Task: estimate the PBEsol result for the neutral V_Ba defect (next to 8 Si and 4 Zn) in orthorhombic Ba2ZnSi3 [Fmmm, orthorhombic] (24-atom supercell, referenced to the pure elements).
Answer: formation energy E_f 2.63 eV

Task: estimate the PBEsol result for the Ni_Pd defect (site 2 of 2) in trigonal MnFe2Co4Pd2 [P3m1, trigonal] (Ni doping level: 12.5%) (remark: doubtful).
Answer: electronic DOS in a window of about ±0.4 eV centered on the Fermi energy 1.234 states/eV per atom, spin polarization ratio near the Fermi energy -35.06 %, total spin moment m_s of the cell 43.41 μB and maximum local spin moment 2.676 μB

Task: estimate the optB88-vdW result for the neutral Al_Pd defect in tetragonal Ca3Pd4Al4 [I-42m, tetragonal] (33-atom simulation cell).
Answer: electronic DOS in a window of about ±0.4 eV centered on the Fermi energy 0.438 states/eV per atom

Q: What does PET-OMAD-S (machine-learned potential) give for the (11-20) facet of rhombohedral Hg2Zn3Se2Te3 [R3m, rhombohedral] (4.3 Å slab)?
A: The surface energy is 0.22 J m⁻².

Q: What does r2SCAN give for Mo5Al3 [C2/c]?
A: The electronic DOS in a window of about ±0.4 eV centered on the Fermi energy is 0.571 states/eV per atom.

Task: estimate the PBEsol result for Sc4Ru3Si [P4/mmm].
Answer: electronic DOS in a window of about ±0.2 eV centered on the Fermi energy 0.505 states/eV per atom, G_H 62.47 GPa, modulus of elasticity (Hill average) 163.3 GPa, elastic modulus C11 230.2 GPa, elastic modulus C12 102.0 GPa and elastic modulus C13 96.82 GPa

Q: What does MVS give for monoclinic Ag8SbAsP [C2, monoclinic]?
A: The electronic DOS in a window of about ±0.4 eV centered on the Fermi energy is 0.211 states/eV per atom.

Q: What does MACE-MPA-0 (machine-learned potential) give for tetragonal Hf5Ru4Zn [P4/mmm, tetragonal] (remark: without LO-TO splitting)?
A: The maximum zone-center phonon frequency (no LO-TO splitting) is 197 1/cm.

Q: What does PET-OMAD-S (machine-learned potential) give for Ga3N2P [Imm2]?
A: The E_form is -0.39 eV/atom.

Task: estimate the HSEsol result for the Lu_Y defect (17-fold site) in tetragonal YSi3 [I4/mmm, tetragonal] (substitution level 1/8).
Answer: electronic DOS in a window of about ±0.4 eV centered on the Fermi energy 0.298 states/eV per atom

Task: estimate the SOGGA result for the neutral V_Pt defect (site 2 of 3) in orthorhombic Ba2Pt5Ga4 [Fmmm, orthorhombic] (33-atom simulation cell).
Answer: electronic DOS in a window of about ±0.4 eV centered on the Fermi energy 0.428 states/eV per atom

Q: What does HSE06+SOC give for a neutral Al vacancy (site 1 of 2) in GaAl6As7 [R3] (56-atom cell)?
A: The calculated largest energy gap near the Fermi level is 1.081 eV, the total spin moment m_s of the cell is 2.945 μB, the maximum local spin moment is 0.281 μB and the max. abs. orbital moment on a single atom is 0.006 μB.

Q: What does BLYP give for the P_O defect (site 4 of 11) in triclinic Bi4Ta2O11 [P-1, triclinic] (substitution level 1/22) (remark: doubtful: it includes the strain energy of another functional's geometry)?
A: The substitutional energy is 5.50 eV.

Q: What does r²SCAN+D3(BJ) give for trigonal ZrSn3S5Te3 [P3m1, trigonal]?
A: The lattice constant a is 3.804 Å and the unit cell dimension c is 25.19 Å.

Task: estimate the r2SCAN result for the (10-10) facet of hexagonal La3NiSn [P63/mmc, hexagonal] (19.2 Å slab).
Answer: average nearest-neighbor distance ⟨d_NN⟩ 2.891 Å, slab thickness between the outermost nuclei 17.56 Å and closest atom–atom distance 2.515 Å

Task: estimate the PBEsol result for the (010) surface of Ba3In2Bi4 [C2/m] (9.8 Å film).
Answer: work function 3.36 eV

Q: What does PET-OMat-S (machine-learned potential) give for Sb substituting for Ge (site 5 of 8) in Sn3Si5Ge8 [R3m] (1 in 24)?
A: The substitutional energy is 0.54 eV.

Task: estimate the HSE06 result for the (100) facet of tetragonal RaAgSF [P4/nmm, tetragonal] (8.6 Å slab).
Answer: EA 2.17 eV

Task: estimate the PBEsol+DMFT result for tetragonal Rh3Ni4 [I4/mmm, tetragonal].
Answer: long-time d-shell moment in the paramagnet (maximum over sites) 0.275 μB, largest equal-time local magnetic moment of any d shell 1.298 μB and quasiparticle mass renormalization 1.706

Task: estimate the r2SCAN result for the (11-20) facet of trigonal PdAuSnSb [P3m1, trigonal] (8.4 Å slab).
Answer: electronic DOS in a window of about ±0.2 eV centered on the Fermi energy 0.404 states/eV per atom

Task: estimate the mBJ result for a neutral O vacancy (next to 1 Ga, 1 Sb and 1 Ta) in Ga2TaSbO8 [Cmmm] (24-atom cell).
Answer: calculated largest energy gap near the Fermi level 2.720 eV and calculated HOMO-LUMO gap 2.720 eV

Q: What does PBEsol give for the neutral V_P defect (site 3 of 3) in rhombohedral In4P3Sb [R3m, rhombohedral] (32-atom simulation cell) (remark: doubtful: the moment doesn't fit the electron count, so bands are partly filled on this k-mesh)?
A: The total spin moment m_s of the cell is 0.601 μB and the maximum local spin moment is 0.087 μB.

Q: What does r2SCAN give for the neutral V_Ba defect in tetragonal Ba2CaPd3Bi4 [P-4m2, tetragonal] (30-atom simulation cell)?
A: The average nearest-neighbor outward relaxation at the defect site is -0.028 Å and the maximum host-atom displacement Δr_max is 0.248 Å.

Q: What does r2SCAN give for the neutral V_P defect in trigonal CsKCd2P2 [P-3m1, trigonal] (24-atom supercell, referenced to the pure elements)?
A: The formation energy E_f is 2.61 eV.